Ti2Ge (I4/mcm, #140)
functional: DFT-r2SCAN
3d-projected local density of states at the Fermi level per eV per titanium atom: 0.57
4s-projected local density of states at the Fermi level per eV per germanium atom: 0.009
4p-projected local density of states at the Fermi level per eV per germanium atom: 0.074

TaMnIrPt (Pmmm, #47)
functional: DFT-r2SCAN
5d-projected local density of states at the Fermi level per eV per tantalum atom: 0.60
3d-projected local density of states at the Fermi level per eV per manganese atom: 0.74
5d-projected local density of states at the Fermi level per eV per iridium atom: 0.26
5d-projected local density of states at the Fermi level per eV per platinum atom: 0.16

LaIn3 (I4/mmm, #139)
functional: DFT-r2SCAN
5d-projected local density of states at the Fermi level per eV per lanthanum atom: 0.90
4f-projected local density of states at the Fermi level per eV per lanthanum atom: 0.082
5s-projected local density of states at the Fermi level per eV per indium atom: 0.066
5p-projected local density of states at the Fermi level per eV per indium atom: 0.37

HgPdRh2O6 (Cmmm)
functional: DFT-r2SCAN
5d-projected local density of states at the Fermi level per eV per mercury atom: 0.058
4d-projected local density of states at the Fermi level per eV per palladium atom: 0.41
4d-projected local density of states at the Fermi level per eV per rhodium atom: 1.05
2p-projected local density of states at the Fermi level per eV per oxygen atom: 0.30

Tl4TeSe4 (C2/m, #12)
functional: r2SCAN+rVV10
6s-projected local density of states at the Fermi level per eV per thallium atom: 0.003
6p-projected local density of states at the Fermi level per eV per thallium atom: 0.001
5s-projected local density of states at the Fermi level per eV per tellurium atom: 0.001
5p-projected local density of states at the Fermi level per eV per tellurium atom: 0.009
4p-projected local density of states at the Fermi level per eV per selenium atom: 0.008

U2Am3O10 (C2/m)
functional: r2SCAN+U
6d-projected local density of states at the Fermi level per eV per uranium atom: 0.019
5f-projected local density of states at the Fermi level per eV per uranium atom: 0.48
6d-projected local density of states at the Fermi level per eV per americium atom: 0.014
5f-projected local density of states at the Fermi level per eV per americium atom: 1.46
2p-projected local density of states at the Fermi level per eV per oxygen atom: 0.11

ZrCu4Si2 (P4_2/mnm, #136)
functional: DFT-r2SCAN
4d-projected local density of states at the Fermi level per eV per zirconium atom: 0.89
3d-projected local density of states at the Fermi level per eV per copper atom: 0.11
3p-projected local density of states at the Fermi level per eV per silicon atom: 0.31

FeRu2Ir6 (C2/m)
functional: DFT-r2SCAN
3d-projected local density of states at the Fermi level per eV per iron atom: 0.77
4d-projected local density of states at the Fermi level per eV per ruthenium atom: 1.03
5d-projected local density of states at the Fermi level per eV per iridium atom: 0.78

V6PtAs (Pm-3, #200)
functional: DFT-r2SCAN
3d-projected local density of states at the Fermi level per eV per vanadium atom: 1.25
5d-projected local density of states at the Fermi level per eV per platinum atom: 0.40
4s-projected local density of states at the Fermi level per eV per arsenic atom: 0.016
4p-projected local density of states at the Fermi level per eV per arsenic atom: 0.14

Ba2CaBiO6 (R-3, #148)
functional: DFT-r2SCAN
5d-projected local density of states at the Fermi level per eV per barium atom: 0.061
3d-projected local density of states at the Fermi level per eV per calcium atom: 0.024
6s-projected local density of states at the Fermi level per eV per bismuth atom: 0.001
6p-projected local density of states at the Fermi level per eV per bismuth atom: 0.009
2p-projected local density of states at the Fermi level per eV per oxygen atom: 0.95

MgHfAu6 (C2/m)
functional: DFT-r2SCAN
5d-projected local density of states at the Fermi level per eV per hafnium atom: 0.83
5d-projected local density of states at the Fermi level per eV per gold atom: 0.075

Ti2Co2Au (P4/mbm, #127)
functional: DFT-r2SCAN
3d-projected local density of states at the Fermi level per eV per titanium atom: 0.70
3d-projected local density of states at the Fermi level per eV per cobalt atom: 0.47
5d-projected local density of states at the Fermi level per eV per gold atom: 0.053

Ta3BC2 (I4/mmm)
functional: DFT-r2SCAN
5d-projected local density of states at the Fermi level per eV per tantalum atom: 0.40
2p-projected local density of states at the Fermi level per eV per boron atom: 0.16
2p-projected local density of states at the Fermi level per eV per carbon atom: 0.18

Ca2Pd4Ge3Bi (P-4m2)
functional: DFT-r2SCAN
3d-projected local density of states at the Fermi level per eV per calcium atom: 0.31
4d-projected local density of states at the Fermi level per eV per palladium atom: 0.25
4s-projected local density of states at the Fermi level per eV per germanium atom: 0.050
4p-projected local density of states at the Fermi level per eV per germanium atom: 0.53
6s-projected local density of states at the Fermi level per eV per bismuth atom: 0.069
6p-projected local density of states at the Fermi level per eV per bismuth atom: 0.36

MgMoRh6 (P4/mmm, #123)
functional: DFT-r2SCAN
4d-projected local density of states at the Fermi level per eV per molybdenum atom: 1.01
4d-projected local density of states at the Fermi level per eV per rhodium atom: 0.99

Ti3GaC (Pmmm, #47)
functional: DFT-r2SCAN
3d-projected local density of states at the Fermi level per eV per titanium atom: 0.79
4s-projected local density of states at the Fermi level per eV per gallium atom: 0.009
4p-projected local density of states at the Fermi level per eV per gallium atom: 0.16
2p-projected local density of states at the Fermi level per eV per carbon atom: 0.050